Simulation summary

Mo4ZnGaC2 (space group P-6m2)
functional: r2SCAN+rVV10
mean atomic volume: 13.1 Å3/atom

Ga6ScAlO12 (space group R-3)
functional: MACE-MPA-0 (machine-learned potential)
Hill shear modulus: 67.83 GPa
polycrystalline Young's modulus (Hill): 180.8 GPa
second-order elastic constant C11: 270.1 GPa
second-order elastic constant C12: 125.3 GPa
second-order elastic constant C13: 143.2 GPa
second-order elastic constant C33: 263.3 GPa

Cd2HgSeTe2 (space group C2)
functional: optPBE-vdW
reciprocal of the direction-averaged inverse hole effective mass: 0.499 m_0

SnB2O3H2 (space group P31m)
functional: rVV10
calculated Eg^dir: 4.032 eV

VSnS2Se2 (space group P-3m1)
functional: DFT-HSE06
largest single-site spin moment (m_max): 1.387 μB

BiSeBr (space group P63mc)
functional: PET-MAD-S 1.6+D3(BJ) (machine-learned potential)
mean atomic volume: 31.4 Å3/atom

ScAg3As2O8 (space group C2/m), +2% uniaxial strain along [010]
functional: DFT-HSE06
calculated Eg^dir: 2.857 eV

Ba4SbTe2Cl (space group I4/mmm), at the lattice parameters of Sr4SbTe2Cl
functional: DFT-HSE06
calculated Eg^dir: 0.653 eV